DFT results

r2SCAN+rVV10 with HSE06 band edges gives V_Sn in trigonal B2F2O3Sn (P31m) (remark: further charges may be stable) a number of unpaired spins in charge state -1 of 1 and a number of unpaired spins in charge state -2 of 0.00.

r2SCAN predicts that a self-trapped hole in ZrP2S6 (P42/m) (remark: no self-trapped carrier was found) has a trapping energy of 0.00 eV.

r2SCAN gives a rhombohedral O3SrTi(10-11) slab (R-3c) (a half-occupied layer of SrO termination above O) a theoretical surface electronic gap of 2.32 eV.

HSE06 gives N_O in tetragonal Cd3O5Si (P4/nmm) (8i Wyckoff site with reduced coordinates (0.25, 0.56, 0.3)) a (1+/0) thermodynamic transition level above the valence band edge of 0.48 eV, a (1+/0) thermodynamic transition level below the conduction band edge of 2.03 eV, a (0/1−) thermodynamic transition level above the valence band edge of 1.44 eV and a (0/1−) thermodynamic transition level below the conduction band edge of 1.07 eV.

r2SCAN with HSE06 band edges predicts that F_S in tetragonal Ga2S4Zn (P-42m) (remark: further charges may be stable) has a photoluminescence linewidth at room temperature for recombination of a valence-band hole with the defect in charge state -1 of 0.64 eV.

r2SCAN gives the (102) surface of Hg2CdZnS4 (I-42m) (ending in S over Hg2CdZnS2) a direction-averaged surface stress (tensile positive) of 0.1 N/m.

r2SCAN+U+rVV10 gives MnI2F (P-1) a formation energy per atom of -1.3 eV/atom.

r2SCAN+rVV10 with HSE06 band edges predicts that Br_Se in cubic MgSe4Y2 (Fd-3m) (in the growth regime where the defect forms most readily) has a formation energy with the Fermi level at midgap of -0.53 eV.

r2SCAN+rVV10 with HSE06 band edges gives La_Ba in orthorhombic Ba2BiMgSb (Cmc21) (4a (0, 0.03, 0)) (remark: further charges may be stable) a (1+/0) thermodynamic transition level above the valence band edge of 1.18 eV and a (1+/0) thermodynamic transition level below the conduction band edge of 0.02 eV.

r2SCAN predicts that H_i-C_O in bixbyite In2O3 (remark: the host may rearrange around C_O–H_i(+5); C_O–H_i(+5) may not be converged) has a metastable (6+/5+) thermodynamic transition level above the valence band edge of 0.02 eV and a metastable (5+/4+) thermodynamic transition level above the valence band edge of 1.19 eV.

r2SCAN gives S_O-Al_Ga in monoclinic Ga2O3 (remark: Al_Ga–S_O(+6) can rearrange into a lower defect; Al_Ga–S_O(+6) may not be converged; the host may rearrange around Al_Ga–S_O(+4); the host may rearrange around Al_Ga–S_O(+6)) a (6+/4+) thermodynamic transition level above the valence band edge of -0.37 eV.

r2SCAN gives a NP-LaPtSn(001) slab (PtSn termination above La) a direction-averaged surface stress (tensile positive) of 1.5 N/m.

r2SCAN with HSE06 band edges predicts that P_B in tetragonal AsB2P (P-4m2) has a (2+/1+) thermodynamic transition level above the valence band edge of 0.96 eV, a (2+/1+) thermodynamic transition level below the conduction band edge of 0.85 eV, a (1+/0) thermodynamic transition level above the valence band edge of 1.52 eV and a (1+/0) thermodynamic transition level below the conduction band edge of 0.28 eV.

r2SCAN gives the (110) surface of Pb2MgTeO6 (Fm-3m) (ending in 2 O over Pb2MgTeO2) a surface energy per unit area of 0.9 J m-2.

r2SCAN+rVV10 with HSE06 band edges gives Zr_Sc in orthorhombic BaCuScSeTe2 (Cmcm) (remark: further charges may be stable) a no-phonon line energy for hole trapping by the defect in charge state 0 of 0.78 eV, a lattice reorganization energy λ (h⁺ capture, initial q = 0) of 0.15 eV, a luminescence peak if a centre of charge 0 captures a hole radiatively of 0.63 eV and a photoluminescence linewidth at room temperature for recombination of a valence-band hole with the defect in charge state 0 of 0.21 eV.

r2SCAN+U on a learned potential's paths predicts that La migration by the vacancy mechanism in orthorhombic LaTiO3 (Pnma) (charge: 3, path: the easiest) has a migration barrier of 2.63 eV.

r2SCAN with HSE06 band edges predicts that O_i in monoclinic Li5O5Ta (C2/m) has a ZPL position for electron capture by a center of charge -1 of 2.88 eV, a Franck-Condon shift d_FC for capture of an electron by a center of charge -1 of 1.66 eV, an average phonon energy for electron capture in charge state -1 of 63 meV, a lower bound on the Huang–Rhys factor S for electron capture in charge state -1 of 26.4, a classical energy barrier to non-radiative electron capture by the defect in charge state -1 of 0.22 eV and a vertical emission energy for radiative electron capture by the -1 state of 1.22 eV.

r2SCAN with HSE06 band edges gives chalcopyrite AgGaS2 (I-42d) a p-type doping limit above the VBM of -0.17 eV and an n-type pinning energy below the conduction band minimum of 0.61 eV.

r2SCAN+rVV10 gives a triclinic C30H28Co2N6O10(001) slab (P-1) (N termination above 2 H) a surface energy per unit area of 0.3 J m-2.

r2SCAN gives the (10-14) surface of Cu3Cr8SnS16 (R3m) (ending in half a plane of Cr4S8 over CuSn, Cr4S8 and 2 Cu and, on the other side, ending in half a plane of Cr4S8 over 2 Cu, Cr4S8 and CuSn) a γ_avg of 0.67 J m-2 and a mean direction-averaged surface stress (tensile positive) of 0.9 N/m.

r2SCAN with HSE06 band edges predicts that Ga_Ge in trigonal F6GeK2 (in the growth regime where the defect forms most readily) (remark: further charges may be stable) has a formation energy with the Fermi level at midgap of -0.58 eV.

r2SCAN with HSE06 band edges predicts that Mn_Mg in tetragonal ordered Mg0.5Zn0.5S (P-4m2) (remark: Its formation energy is below zero at every Fermi level, so either the crystal takes up this defect in bulk, or a competing phase that would limit it isn't listed) has an emission bandwidth at room temperature for electron capture by a center of charge +1 of 0.36 eV.

r2SCAN gives Hf_Al-F_O in alpha-Al2O3 a binding energy of the complex (energy cost of separating the pair) for (F_O-Hf_Al)^2+ formed from F_O^1+ + Hf_Al^1+ of -0.56 eV, a binding energy of the complex (energy cost of separating the pair) for (F_O-Hf_Al)^1+ formed from F_O^1+ + Hf_Al^0 of 0.22 eV, a binding energy of the complex (energy cost of separating the pair) for (F_O-Hf_Al)^0 formed from F_O^1+ + Hf_Al^1- of 1.32 eV, a binding energy of the complex (energy cost of separating the pair) for (F_O-Hf_Al)^1- formed from F_O^1- + Hf_Al^0 of 2.37 eV and a binding energy of the complex (energy cost of separating the pair) for (F_O-Hf_Al)^2- formed from F_O^1- + Hf_Al^1- of 2.60 eV.

HSE06 gives the (100) surface of Na2LiBe2F7 (P-421m) (ending in LiF over F, from the bulk band edges) a VBM depth below vacuum of 10.2 eV.